Simulation summary

## PdSe₂ [P2₁/c, No. 14]
r²SCAN+rVV10 results
u_rms(Pd) along a at 298 K: 0.151 Å
root-mean-square displacement of palladium atoms along b at 298 K: 0.083 Å
rms vibrational amplitude of palladium in the c direction at 298 K: 0.082 Å
u_rms(Se) along a at 298 K: 0.134 Å
root-mean-square displacement of selenium atoms along b at 298 K: 0.095 Å
rms vibrational amplitude of selenium in the c direction at 298 K: 0.090 Å

## W₂Zn₂SrBa₃O₁₂ [R3m, No. 160]
DFT-r2SCAN results
rms vibrational amplitude of tungsten in the c direction at 298 K: 0.058 Å
W RMS displacement ⊥ c at 298 K: 0.058 Å
rms vibrational amplitude of oxygen in the c direction at 298 K: 0.093 Å
O RMS displacement ⊥ c at 298 K: 0.098 Å

## Mn₃ZnO₇ [R3̄, No. 148]
r²SCAN+U results
rms vibrational amplitude of zinc in the c direction at 298 K: 0.079 Å
Zn RMS displacement ⊥ c at 298 K: 0.079 Å
rms vibrational amplitude of manganese in the c direction at 298 K: 0.080 Å
Mn RMS displacement ⊥ c at 298 K: 0.054 Å
rms vibrational amplitude of oxygen in the c direction at 298 K: 0.085 Å
O RMS displacement ⊥ c at 298 K: 0.070 Å

## PtFeBiO₆ [P3̄1c, No. 163]
r²SCAN+U results
rms vibrational amplitude of bismuth in the c direction at 298 K: 0.057 Å
Bi RMS displacement ⊥ c at 298 K: 0.059 Å
rms vibrational amplitude of iron in the c direction at 298 K: 0.076 Å
Fe RMS displacement ⊥ c at 298 K: 0.062 Å
rms vibrational amplitude of platinum in the c direction at 298 K: 0.057 Å
Pt RMS displacement ⊥ c at 298 K: 0.050 Å

## La2NiPtO6 [P21/c]
r²SCAN+U results
u_rms(La) along a at 298 K: 0.074 Å
root-mean-square displacement of lanthanum atoms along b at 298 K: 0.075 Å
rms vibrational amplitude of lanthanum in the c direction at 298 K: 0.072 Å
u_rms(Ni) along a at 298 K: 0.068 Å
root-mean-square displacement of nickel atoms along b at 298 K: 0.068 Å
rms vibrational amplitude of nickel in the c direction at 298 K: 0.065 Å

## FeSn(BO3)2 [P-1]
r²SCAN+U results
u_rms(Fe) along a at 298 K: 0.071 Å
root-mean-square displacement of iron atoms along b at 298 K: 0.071 Å
rms vibrational amplitude of iron in the c direction at 298 K: 0.072 Å
u_rms(Sn) along a at 298 K: 0.058 Å
root-mean-square displacement of tin atoms along b at 298 K: 0.057 Å
rms vibrational amplitude of tin in the c direction at 298 K: 0.062 Å

## Al₂Sr₃N₄ [Pnna, No. 52]
DFT-r2SCAN results
u_rms(N) along a at 298 K: 0.091 Å
root-mean-square displacement of nitrogen atoms along b at 298 K: 0.076 Å
rms vibrational amplitude of nitrogen in the c direction at 298 K: 0.093 Å

## CuGe2P3 [Cc]
DFT-r2SCAN results
u_rms(P) along a at 298 K: 0.079 Å
root-mean-square displacement of phosphorus atoms along b at 298 K: 0.080 Å
rms vibrational amplitude of phosphorus in the c direction at 298 K: 0.081 Å

## Ca2CoReO6 [P21/c]
r²SCAN+U results
u_rms(Re) along a at 298 K: 0.058 Å
root-mean-square displacement of rhenium atoms along b at 298 K: 0.057 Å
rms vibrational amplitude of rhenium in the c direction at 298 K: 0.057 Å
u_rms(O) along a at 298 K: 0.083 Å
root-mean-square displacement of oxygen atoms along b at 298 K: 0.084 Å
rms vibrational amplitude of oxygen in the c direction at 298 K: 0.083 Å

## Li3(TeO3)(OH) [P21/m]
r²SCAN+rVV10 results
u_rms(Li) along a at 298 K: 0.113 Å
root-mean-square displacement of lithium atoms along b at 298 K: 0.112 Å
rms vibrational amplitude of lithium in the c direction at 298 K: 0.133 Å
u_rms(H) along a at 298 K: 0.185 Å
root-mean-square displacement of hydrogen atoms along b at 298 K: 0.223 Å
rms vibrational amplitude of hydrogen in the c direction at 298 K: 0.146 Å

## RbSr4(BO3)3 [Ama2]
DFT-r2SCAN results
u_rms(Rb) along a at 298 K: 0.101 Å
root-mean-square displacement of rubidium atoms along b at 298 K: 0.110 Å
rms vibrational amplitude of rubidium in the c direction at 298 K: 0.125 Å
u_rms(Sr) along a at 298 K: 0.088 Å
root-mean-square displacement of strontium atoms along b at 298 K: 0.083 Å
rms vibrational amplitude of strontium in the c direction at 298 K: 0.074 Å

## Al₂MnO₄ [Imma, No. 74]
r²SCAN+U results
u_rms(O) along a at 298 K: 0.067 Å
root-mean-square displacement of oxygen atoms along b at 298 K: 0.066 Å
rms vibrational amplitude of oxygen in the c direction at 298 K: 0.063 Å

## Be₂Zn₂K₂Si₃O₁₁ [Imma, No. 74]
DFT-r2SCAN results
u_rms(O) along a at 298 K: 0.093 Å
root-mean-square displacement of oxygen atoms along b at 298 K: 0.099 Å
rms vibrational amplitude of oxygen in the c direction at 298 K: 0.102 Å

## Sc₂GeS₄ [Pnma, No. 62]
DFT-r2SCAN results
u_rms(S) along a at 298 K: 0.118 Å
root-mean-square displacement of sulfur atoms along b at 298 K: 0.095 Å
rms vibrational amplitude of sulfur in the c direction at 298 K: 0.106 Å

## alpha-NaFeO2-type CeKS₂
r²SCAN+rVV10 results
rms vibrational amplitude of potassium in the c direction at 298 K: 0.112 Å
K RMS displacement ⊥ c at 298 K: 0.127 Å
rms vibrational amplitude of cerium in the c direction at 298 K: 0.099 Å
Ce RMS displacement ⊥ c at 298 K: 0.078 Å
rms vibrational amplitude of sulfur in the c direction at 298 K: 0.099 Å
S RMS displacement ⊥ c at 298 K: 0.094 Å

## LiMnPO4 [Pnma]
r²SCAN+U results
u_rms(Li) along a at 298 K: 0.146 Å
root-mean-square displacement of lithium atoms along b at 298 K: 0.142 Å
rms vibrational amplitude of lithium in the c direction at 298 K: 0.149 Å
u_rms(Mn) along a at 298 K: 0.079 Å
root-mean-square displacement of manganese atoms along b at 298 K: 0.080 Å
rms vibrational amplitude of manganese in the c direction at 298 K: 0.087 Å

## VFeF₆ [R3̄, No. 148]
r²SCAN+U results
rms vibrational amplitude of iron in the c direction at 298 K: 0.076 Å
Fe RMS displacement ⊥ c at 298 K: 0.080 Å
rms vibrational amplitude of vanadium in the c direction at 298 K: 0.073 Å
V RMS displacement ⊥ c at 298 K: 0.076 Å
rms vibrational amplitude of fluorine in the c direction at 298 K: 0.111 Å
F RMS displacement ⊥ c at 298 K: 0.108 Å

## AlBiS₃ [P2₁/c, No. 14]
r²SCAN+rVV10 results
u_rms(Bi) along a at 298 K: 0.130 Å
root-mean-square displacement of bismuth atoms along b at 298 K: 0.106 Å
rms vibrational amplitude of bismuth in the c direction at 298 K: 0.119 Å
u_rms(Al) along a at 298 K: 0.113 Å
root-mean-square displacement of aluminum atoms along b at 298 K: 0.092 Å
rms vibrational amplitude of aluminum in the c direction at 298 K: 0.127 Å

## Co₆SrO₁₁ [P6₃/mmc, No. 194]
r²SCAN+U results
rms vibrational amplitude of strontium in the c direction at 298 K: 0.073 Å
Sr RMS displacement ⊥ c at 298 K: 0.079 Å
rms vibrational amplitude of cobalt in the c direction at 298 K: 0.062 Å
Co RMS displacement ⊥ c at 298 K: 0.050 Å
rms vibrational amplitude of oxygen in the c direction at 298 K: 0.066 Å
O RMS displacement ⊥ c at 298 K: 0.065 Å

## Rb3KS2 [P-4m2]
r²SCAN+rVV10 results
rms vibrational amplitude of rubidium in the c direction at 298 K: 0.158 Å
Rb RMS displacement ⊥ c at 298 K: 0.158 Å
rms vibrational amplitude of potassium in the c direction at 298 K: 0.165 Å
K RMS displacement ⊥ c at 298 K: 0.166 Å
rms vibrational amplitude of sulfur in the c direction at 298 K: 0.147 Å
S RMS displacement ⊥ c at 298 K: 0.147 Å

## LaYV2O8 [I-4m2]
DFT-r2SCAN results
rms vibrational amplitude of lanthanum in the c direction at 298 K: 0.062 Å
La RMS displacement ⊥ c at 298 K: 0.077 Å
rms vibrational amplitude of yttrium in the c direction at 298 K: 0.069 Å
Y RMS displacement ⊥ c at 298 K: 0.079 Å
rms vibrational amplitude of vanadium in the c direction at 298 K: 0.061 Å
V RMS displacement ⊥ c at 298 K: 0.077 Å

## MoSnCa₂O₆ [P2₁/c, No. 14]
DFT-r2SCAN results
u_rms(Mo) along a at 298 K: 0.056 Å
root-mean-square displacement of molybdenum atoms along b at 298 K: 0.053 Å
rms vibrational amplitude of molybdenum in the c direction at 298 K: 0.055 Å
u_rms(O) along a at 298 K: 0.080 Å
root-mean-square displacement of oxygen atoms along b at 298 K: 0.081 Å
rms vibrational amplitude of oxygen in the c direction at 298 K: 0.084 Å

## AuLaO₃ [Pbcm, No. 57]
DFT-r2SCAN results
u_rms(O) along a at 298 K: 0.091 Å
root-mean-square displacement of oxygen atoms along b at 298 K: 0.089 Å
rms vibrational amplitude of oxygen in the c direction at 298 K: 0.079 Å

## VMgF₆ [P1̄, No. 2]
r²SCAN+U results
u_rms(F) along a at 298 K: 0.123 Å
root-mean-square displacement of fluorine atoms along b at 298 K: 0.121 Å
rms vibrational amplitude of fluorine in the c direction at 298 K: 0.118 Å

## monoclinic PrPO₄
DFT-r2SCAN results
u_rms(Pr) along a at 298 K: 0.068 Å
root-mean-square displacement of praseodymium atoms along b at 298 K: 0.065 Å
rms vibrational amplitude of praseodymium in the c direction at 298 K: 0.066 Å
u_rms(P) along a at 298 K: 0.061 Å
root-mean-square displacement of phosphorus atoms along b at 298 K: 0.064 Å
rms vibrational amplitude of phosphorus in the c direction at 298 K: 0.063 Å

## alpha-LaB₃O₆
DFT-r2SCAN results
u_rms(La) along a at 298 K: 0.069 Å
root-mean-square displacement of lanthanum atoms along b at 298 K: 0.068 Å
rms vibrational amplitude of lanthanum in the c direction at 298 K: 0.074 Å
u_rms(B) along a at 298 K: 0.074 Å
root-mean-square displacement of boron atoms along b at 298 K: 0.069 Å
rms vibrational amplitude of boron in the c direction at 298 K: 0.082 Å

## NbLaCa₂O₆ [R3, No. 146]
DFT-r2SCAN results
rms vibrational amplitude of calcium in the c direction at 298 K: 0.093 Å
Ca RMS displacement ⊥ c at 298 K: 0.083 Å
rms vibrational amplitude of lanthanum in the c direction at 298 K: 0.091 Å
La RMS displacement ⊥ c at 298 K: 0.083 Å
rms vibrational amplitude of niobium in the c direction at 298 K: 0.074 Å
Nb RMS displacement ⊥ c at 298 K: 0.065 Å

## TaCa₃N₃ [Cmcm, No. 63]
DFT-r2SCAN results
u_rms(N) along a at 298 K: 0.082 Å
root-mean-square displacement of nitrogen atoms along b at 298 K: 0.091 Å
rms vibrational amplitude of nitrogen in the c direction at 298 K: 0.099 Å

## chalcopyrite AgInSe2 [I-42d]
r²SCAN+rVV10 results
rms vibrational amplitude of silver in the c direction at 298 K: 0.210 Å
Ag RMS displacement ⊥ c at 298 K: 0.215 Å
rms vibrational amplitude of indium in the c direction at 298 K: 0.135 Å
In RMS displacement ⊥ c at 298 K: 0.140 Å
rms vibrational amplitude of selenium in the c direction at 298 K: 0.159 Å
Se RMS displacement ⊥ c at 298 K: 0.144 Å

## Ga₂NiEr [Cmcm, No. 63]
DFT-r2SCAN results
u_rms(Er) along a at 298 K: 0.079 Å
root-mean-square displacement of erbium atoms along b at 298 K: 0.077 Å
rms vibrational amplitude of erbium in the c direction at 298 K: 0.078 Å
u_rms(Ni) along a at 298 K: 0.073 Å
root-mean-square displacement of nickel atoms along b at 298 K: 0.080 Å
rms vibrational amplitude of nickel in the c direction at 298 K: 0.084 Å

## ZnCdSeS [P3m1, No. 156]
DFT-r2SCAN results
rms vibrational amplitude of sulfur in the c direction at 298 K: 0.104 Å
S RMS displacement ⊥ c at 298 K: 0.101 Å

## CaTiN2 [Pmmn]
DFT-r2SCAN results
u_rms(Ca) along a at 298 K: 0.098 Å
root-mean-square displacement of calcium atoms along b at 298 K: 0.097 Å
rms vibrational amplitude of calcium in the c direction at 298 K: 0.076 Å
u_rms(Ti) along a at 298 K: 0.063 Å
root-mean-square displacement of titanium atoms along b at 298 K: 0.057 Å
rms vibrational amplitude of titanium in the c direction at 298 K: 0.060 Å